The (010) facet of strontium iridium copper silicide (Sr2Ir2CuSi3) in Amm2 (4.2 Å film) was studied in HSE06, where its calculated band gap equals 0.00 eV.